Calculated properties

Compound; Symmetry; Case; Theory; Remark; Result
Mg on Ga's site near the interface of amorphous SiO2 on amorphous InGaZnO4; -; 2.7 Å into the amorphous InGaZnO4 from interface 1; TASK; "one site in one model; a metastable level in HSE06; the glass itself may hold the carrier; involves a charge at which the stack's own anions bond to each other; the same calculation in HSE06 missed its lab check"; transition level above valence band of amorphous InGaZnO4 (+1/0) 0.25 eV
bilayer of GaSe-type Ga2SeTe (Te-Ga-Ga-Se from the bottom) on SnSe2 in AbC BccB stacking; -; sites lettered from the bottom, anions in capitals, strained to a common lattice; HSE06 on r2SCAN+rVV10 geometries; not checked against measurements; "valence band maximum relative to the vacuum above (at Γ) -5.688 eV; share of the valence band maximum on layer 1 from the bottom 0.00 %; share of the valence band maximum on layer 2 from the bottom 100 %; conduction band minimum relative to the vacuum above (at M) -5.383 eV; share of the conduction band minimum on layer 1 from the bottom 97 %; share of the conduction band minimum on layer 2 from the bottom 3 %"
monolayer WSe2 under 3% of biaxial tension; -; -; HSE06+D3(BJ)//r2SCAN+rVV10; a thin slab's edges, which may be those of its other face; "valence band maximum relative to the vacuum level -5.61 eV; conduction band minimum relative to the vacuum level -3.97 eV"
orthorhombic ordered Mg0.5Zn0.5O; Pmc21; P substituting for Zn, an ordered alloy; r2SCAN with HSE06 band edges; "an unsure finite-size correction; the host's gap may be too narrow"; "transition level above valence band (+3/+1) 3.14 eV; transition level below conduction band (+3/+1) 0.72 eV"
dissociation of adsorbed CH3CH2I into adsorbed CH2CH2I and H on F-precovered Rh(111) (9.9 F atoms per nm²); -; 1.01 nm² cell; rev-vdW-DF2; the barrier may be too high, as the path starts above the reactants' lowest state; "C-H distance in the transition state (breaking bond) 1.72 Å; magnitude of the transition state's imaginary frequency (rigid slab) 718 cm-1; net Bader charge on the adsorbate in the transition state 0.69 e; zero-point correction to the forward barrier -0.14 eV"
In-Zn-O in the amorphous phase (In:Zn at. ratio 5:1); -; O atom (bonded to 3 In at 2.00 to 2.12 Å), defect-free, quenched sample 5; HSE06 on r2SCAN geometries; "such values missed their lab check; a learned potential made the glass"; quadrupole coupling C_Q of ¹⁷O 5.65 MHz
monoclinic indium gallium zinc oxide InGaZnO4; P2/m; Rh substituting for Ga, Ga and Zn ordered in rows, charge -1, spin 1/2, about Cs symmetry, nucleus: Zn with 4 O at 1.95 to 1.99 Å, 3.14 Å from the atom with the most spin, mean of 2 alike; r2SCAN on HSE06 geometries; the sign means little, as η is near 1; quadrupole coupling eQVzz/h of ⁶⁷Zn 7.53 MHz
bare Ru(0001); -; "surface Ru atom (bonded to 9 Ru, and to F of the adsorbate; level with the adsorbate-free surface's top heavy atom; one of 3 alike) beside intact adsorbed TiF4, coverage 0.99 per nm²"; PBEsol ΔSCF on r2SCAN+rVV10 geometries; its lab check passed, but had no case like this; "core-level Ru 3d5/2 binding energy (from the Fermi level, calibrated to one measured line) 279.86 eV; core-level Ru 3d5/2 binding-energy shift (relative to the substrate's own line) -0.13 eV"
2H-WS2 (space group P63/mmc) with F replacing 2.08% of the S atoms (7.7×10²⁰ cm⁻³); -; bulk layered crystal, periodic array of neutral dopants, at the undoped r2SCAN+rVV10 lattice, site symmetry m, no spin-orbit coupling; TASK on r2SCAN+rVV10 geometries; "not checked against measurements; another form is close in energy, and other methods may prefer it"; "calculated mean energy of the majority-spin impurity band in the gap (above the valence band edge) 0.31 eV; calculated bottom of the majority-spin impurity band in the gap (above the valence band edge) 0.27 eV; calculated top of the majority-spin impurity band in the gap (above the valence band edge) 0.33 eV; filling of the majority-spin impurity band in the gap 100 %; share on F of the majority-spin impurity band in the gap 6 %; share on F's neighbors of the majority-spin impurity band in the gap 62 %"
beta-Ga2O3; -; Ca-vacancy pair (Ca(Ga)–v(Ga)), on the Ga site with 4 O neighbours at a mean 1.84 Å and the Ga site with 6 O neighbours at a mean 2.00 Å, net spin 0 μB at charge -2 and 1 μB at charge -3, in a metastable form at charge -2; DFT (r2SCAN); "one charge is never the lowest (negative U); may be a broken-symmetry spin state; the pair isn't bound at some charges; an unsure charge correction"; "mass-weighted displacement ΔQ between the charge states (-2/-3) 2.02 amu^½ Å; largest displacement of an atom between the charge states (-2/-3) 0.12 Å"
NiAl; Pm-3m; Sc migration by the vacancy mechanism, on Ni's site, paired with a vacancy of Ni; DFT (r2SCAN); "this method missed its lab check; an upper bound"; activation energy of diffusion at a fixed vacancy concentration 2.65 eV
gaseous HfCl4(CO); -; name: carbonyltetrachlorohafnium; G0W0@ωB97X-D3(BJ)//ωB97X-D3(BJ); not checked against measurements; "binding energy of occupied level 7 (counted from the highest, with levels of like energy grouped) 14.0 eV; binding energy of occupied level 8 (counted from the highest, with levels of like energy grouped) 16.6 eV; binding energy of occupied level 9 (counted from the highest, with levels of like energy grouped) 18.1 eV; binding energy of occupied level 10 (counted from the highest, with levels of like energy grouped) 20.9 eV; binding energy of occupied level 11 (counted from the highest, with levels of like energy grouped) 24.8 eV; binding energy of occupied level 12 (counted from the highest, with levels of like energy grouped) 37.2 eV"
unsupported (010) nanosheet comprising 6 cationic layers of orthorhombic Pca21-Hf0.5Zr0.5O2; -; polar axis c, Hf and Zr in alternate planes, 2×1 cell, bare, doped with 1 La for Hf and 1 interstitial H per 53 Å² cell, dopants in the middle layers; LDA on r2SCAN+rVV10 geometries; "not checked against measurements; the doped film is only metastable; includes a lasting rearrangement of the host"; "solution energy (taking up hexagonal La2O3 and H2O and giving off monoclinic HfO2) -0.824 eV per La; magnitude of the change on doping in the vacuum-level step 0.39 eV"
reactant complex of the gas-phase protolysis SiH(N(CH3)2)(OH)2 + H2O → Si(N(CH3)2)(OH)3 + H2; -; singlet; ωB97X-D3(BJ); -; "H-H distance (bond that the reaction forms) 3.93 Å; H-H Mayer bond order (bond that the reaction forms) 0.00"
cubic Al; Fm-3m; randomly distributed substitutional Rh on Al sites, 12.0 per 100 lattice sites; LDA on PBEsol geometries; -; density of states at the Fermi level 0.36 states/(eV atom)
cubic hafnium nitride HfN; Fm-3m; In diffusion via vacancies, on N's site, paired with a vacancy of N; PBEsol on r2SCAN geometries; the same calculation in r2SCAN missed its lab check; activation energy of diffusion at a fixed vacancy concentration 3.00 eV
clean Ge(111) 2×2 surface with Ge adatoms; -; "reaction H2O(g) → OH* + H* (dissociative adsorption; OH goes to the Ge adatom and H to the Ge rest atom) at an adatom and the nearest rest atom (bare Ge and bare Ge), 1.66 nm² cell"; r2SCAN+rVV10; not checked against measurements; "adsorption energy before reaction (negative if bound) -0.28 eV; reaction energy (from the separated reactants to the product) -0.81 eV"
amorphous In-Ga oxide (In:Ga = 1:5); -; "O atom (bonded to 3 Ga; 3.94 Å from the defect) at interstitial H (charge -1; as H on metal; nearest metals Ga at 1.6 Å, Ga at 2.9 Å, In at 3.4 Å, In at 3.4 Å and Ga at 3.5 Å)"; LAK on r2SCAN geometries; "such values missed their lab check; a learned potential made the glass; usually not the lowest form at this charge"; quadrupole coupling C_Q of ¹⁷O 5.10 MHz
sphalerite ZnTe; -; Sc substituting for Zn, in the growth that favours it most, with chemical potentials relative to the elements of -2.03 eV for Sc and -0.01 eV for Zn; r2SCAN+rVV10 with HSE06 band edges; not checked against measurements; "formation energy with Fermi level at valence band top (charge +1) 0.11 eV; formation energy with Fermi level at valence band top (charge -1) 4.02 eV; formation energy with Fermi level at valence band top (charge -2) 6.76 eV; formation energy with Fermi level at valence band top (charge -3) 9.19 eV; formation energy with Fermi level in mid gap 1.27 eV"
AlN (P63mc) with Ge on 6.25% of the Al sites (3.0×10²¹ cm⁻³); -; periodic array of neutral dopants, at the undoped r2SCAN lattice, no spin-orbit coupling; TASK on r2SCAN geometries; "not checked against measurements; its carriers are neither clearly free nor bound"; "calculated mean energy of the minority-spin impurity band in the gap (above the valence band edge) 5.62 eV; calculated bottom of the minority-spin impurity band in the gap (above the valence band edge) 4.57 eV; calculated top of the minority-spin impurity band in the gap (above the valence band edge) 6.23 eV; filling of the minority-spin impurity band in the gap 20 %; share on Ge of the minority-spin impurity band in the gap 38 %; share on Ge's neighbors of the minority-spin impurity band in the gap 49 %"
gaseous GaMe2(OPh); -; name: dimethyl(phenoxo)gallium; G0W0@ωB97X-D3(BJ)//ωB97X-D3(BJ); not checked against measurements; "binding energy of occupied level 20 (counted from the highest, with levels of like energy grouped) 22.7 eV; binding energy of occupied level 21 (counted from the highest, with levels of like energy grouped) 23.3 eV; binding energy of occupied level 22 (counted from the highest, with levels of like energy grouped) 26.0 eV; binding energy of occupied level 23 (counted from the highest, with levels of like energy grouped) 26.0 eV; binding energy of occupied level 24 (counted from the highest, with levels of like energy grouped) 30.6 eV"
cubic titanium nitride TiN; Fm-3m; (7 11 9)-oriented surface, unreconstructed, vicinal to Ti-ended (111), lowest-energy edge termination in PBEsol at midway chemical potentials, whose least coordinated atom is Ti with 3 neighbours, with 1 more N atom per period than the crystal and its terraces would have; DFT (PBEsol); not checked against measurements; work function 4.23 eV
amorphous In-Ga-Zn-O (In:Ga:Zn = 1:4:1); -; "O atom (bonded to 2 Ga and 1 Zn; 2.86 Å from the defect) at an O vacancy (charge +2; the missing O was bonded to 2 Ga and 2 Zn; nearest metals Ga at 2.0 Å, Zn at 2.4 Å, Ga at 2.8 Å, Zn at 2.9 Å and Zn at 3.3 Å)"; DFT (r2SCAN); "such values missed their lab check; a learned potential made the glass"; "quadrupole coupling C_Q of ¹⁷O 6.09 MHz; field-gradient asymmetry η 0.66"
reaction Ni(dmap)2* → Ni(CH3N(CH3)CHCH(CH3)O)(dmap)* + H* on Ni/Si-terminated NiSi(111) precovered with 3.9 I per nm²; -; 1.54 nm² cell, dmap: 1-dimethylamino-2-propoxide; rev-vdW-DF2; "this method missed its lab check on clean surfaces' barriers; the barrier may be far too high, as the path may not begin at the reactant's lowest pose; the layer rearranges into a higher form than its reference, and a lower one may exist; the clean surface was searched harder than the layer"; energy of the transition state less that on the clean surface, both relative to the gas 1.01 eV